monoclinic ordered GeS0.25Te0.75 (Pm), under biaxial strain of +3% in the (010) plane | DFT-LDA | strain energy Es 11.41 meV atom⁻¹ | average of the two in-plane principal stresses (tension taken as positive) 2.476 GPa
tetragonal RuIrO4 (P-421m), under biaxial strain of +1.5% in the (110) plane | MACE-MPA-0 (machine-learned potential) | strain energy Es 7.848 meV atom⁻¹ | average of the two in-plane principal stresses (tension taken as positive) 7.512 GPa
monoclinic ordered Hf0.25Zr0.25Ti0.5O2 (Cm), shear strain of +1.12% between the [010] and [100] directions | r2SCAN meta-GGA | strain energy Es 0.200 meV atom⁻¹ | τ 0.427 GPa
In2Ga2AsSb3 (Cm), +0.5% biaxial strain in the (001) plane | r2SCAN meta-GGA | strain energy Es 0.439 meV atom⁻¹ | average of the two in-plane principal stresses (tension taken as positive) 0.460 GPa
monoclinic Y2GeSiO7 (Pm), under biaxial strain of -2% in the (001) plane | MACE-MPA-0 (machine-learned potential) | strain energy Es 6.977 meV atom⁻¹ | average of the two in-plane principal stresses (tension taken as positive) -4.117 GPa
NbTi3O8 (C2/m), +2.4% biaxial strain in the (001) plane, other dimensions held | PET-MAD-S 1.6 (machine-learned potential) | strain energy Es 18.51 meV atom⁻¹ | average of the two in-plane principal stresses (tension taken as positive) 10.96 GPa
ZB GaAs, under biaxial strain of +3% in the (001) plane | SCAN | strain energy Es 15.15 meV atom⁻¹ | average of the two in-plane principal stresses (tension taken as positive) 3.401 GPa
quartz (SiO2) (P3121), under biaxial strain of +0.75% in the (0001) plane | non-SCC DFTB (tight binding) | strain energy Es 0.334 meV atom⁻¹ | average of the two in-plane principal stresses (tension taken as positive) 0.562 GPa
trigonal GaAl2AsSb2 (P3m1), ε_biax = -2.25% in the (0001) plane, all other strains zero | DFT-LDA | strain energy Es 13.13 meV atom⁻¹ | average of the two in-plane principal stresses (tension taken as positive) -3.778 GPa
orthorhombic perovskite NaZnF3, ε_biax = +3% in the (001) plane, all other strains zero | r2SCAN meta-GGA | strain energy Es 10.26 meV atom⁻¹ | average of the two in-plane principal stresses (tension taken as positive) 4.991 GPa
monoclinic ordered Ge0.3125Si0.6875 (Pm), under biaxial strain of -0.5% in the (001) plane | Tersoff (force field) | strain energy Es 0.680 meV atom⁻¹ | average of the two in-plane principal stresses (tension taken as positive) -1.048 GPa
orthorhombic BrF3 (Cmc21), +1% uniaxial deformation along [001] | PET-OMat-S+D3(BJ) (machine-learned potential) (remark: doubtful: it relaxed to a cell whose proportions differ from the given one's by over 8%) | strain energy Es 0.067 meV atom⁻¹ | longitudinal stress in uniaxial tension (+) or compression (−) 0.182 GPa
orthorhombic Mn2AuAl (Pmmm), under biaxial strain of -1.5% in the (001) plane | PET-OMat-S (machine-learned potential) | strain energy Es 3.720 meV atom⁻¹ | average of the two in-plane principal stresses (tension taken as positive) -2.675 GPa
rhombohedral PtAgCu2 (R-3m), -0.8% uniaxial deformation along [0001] | EAM (force field) | strain energy Es 0.478 meV atom⁻¹ | longitudinal stress in uniaxial tension (+) or compression (−) -1.388 GPa
trigonal TaNbCN (P3m1), +2.4% uniaxial deformation along [0001] | PET-OMat-S (machine-learned potential) | strain energy Es 12.18 meV atom⁻¹ | longitudinal stress in uniaxial tension (+) or compression (−) 13.97 GPa
rhombohedral ordered Mg0.5Zn0.5TiO3 (R3), under biaxial strain of +1% in the (0001) plane | rigid-ion Morse (force field) | strain energy Es 2.621 meV atom⁻¹ | average of the two in-plane principal stresses (tension taken as positive) 3.958 GPa
orthorhombic ReMoO6 (Cmmm), under biaxial strain of +0.75% in the (100) plane | PET-MAD-S 1.6 (machine-learned potential) | strain energy Es 2.218 meV atom⁻¹ | average of the two in-plane principal stresses (tension taken as positive) 3.205 GPa
luzonite-type In0.75Ga0.25As (P-43m), under biaxial strain of +3% in the (001) plane | DFT (PBE) | strain energy Es 10.93 meV atom⁻¹ | average of the two in-plane principal stresses (tension taken as positive) 2.024 GPa
tetragonal ordered Zn0.25Cd0.75Se (I-42m), -1.6% uniaxial deformation along [110] | CHGNet 0.3.0+D3(BJ) (machine-learned potential) | strain energy Es 0.331 meV atom⁻¹ | longitudinal stress in uniaxial tension (+) or compression (−) -0.236 GPa
monoclinic CuGaSiO4 (Cc), under biaxial strain of -1.5% in the (001) plane | DFT (PBE) | strain energy Es 2.572 meV atom⁻¹ | average of the two in-plane principal stresses (tension taken as positive) -2.402 GPa
monoclinic In6AlAs7 (Cm), -1.6% uniaxial deformation along [100] | DFT (PBEsol) | strain energy Es 1.060 meV atom⁻¹ | longitudinal stress in uniaxial tension (+) or compression (−) -0.739 GPa
cubic CuInIr4O8 (F-43m), -1.2% uniaxial deformation along [110] | MACE-MPA-0 (machine-learned potential) | strain energy Es 0.181 meV atom⁻¹ | longitudinal stress in uniaxial tension (+) or compression (−) -0.359 GPa
hexagonal ordered AlSe0.5S0.5 (P-6m2), under biaxial strain of +2.4% in the (0001) plane | PBE+D3(BJ) | strain energy Es 9.552 meV atom⁻¹ | average of the two in-plane principal stresses (tension taken as positive) 2.718 GPa
hexagonal TiCoSi (P-62m), under biaxial strain of -3.6% in the (11-20) plane | DFT (PBE) (remark: doubtful) | strain energy Es 38.91 meV atom⁻¹
In2Ga3AlAs6 (P1), +1.2% biaxial strain in the (001) plane | DFT (PBEsol) (remark: doubtful: it relaxed to a cell whose proportions differ from the given one's by over 8%) | strain energy Es 2.971 meV atom⁻¹ | average of the two in-plane principal stresses (tension taken as positive) 1.667 GPa
2H-AlP, +1% uniaxial deformation along [1-100] | BLYP | strain energy Es 0.848 meV atom⁻¹ | longitudinal stress in uniaxial tension (+) or compression (−) 1.221 GPa
Ga6AlP2As5 (R3m), +2% uniaxial strain along [0001] | SevenNet-0 (machine-learned potential) | strain energy Es 2.530 meV atom⁻¹ | longitudinal stress in uniaxial tension (+) or compression (−) 1.794 GPa
NaVO2 (C2/m), -1% biaxial strain in the (001) plane | SevenNet-0 (machine-learned potential) | strain energy Es 1.603 meV atom⁻¹ | average of the two in-plane principal stresses (tension taken as positive) -2.363 GPa
BaCaTi2O6 (P4/mmm), +0.8% uniaxial strain along [110] | DFT (PBE) | strain energy Es 0.584 meV atom⁻¹ | longitudinal stress in uniaxial tension (+) or compression (−) 2.113 GPa
trigonal Li2ZrF6 (P-31m), under biaxial strain of +0.5% in the (0001) plane | SCAN | strain energy Es -0.101 meV atom⁻¹ | average of the two in-plane principal stresses (tension taken as positive) 0.484 GPa
wurtzite GaSb (P63mc), under biaxial strain of +2% in the (10-10) plane | PET-OMat-S (machine-learned potential) | strain energy Es 6.589 meV atom⁻¹ | average of the two in-plane principal stresses (tension taken as positive) 1.717 GPa
In6Se5S, two-dimensional structure, under an in-plane biaxial strain of -2.4% | DFT-LDA | strain energy Es 9.593 meV atom⁻¹ | avg. in-plane σ2D (tension > 0) -1.992 N/m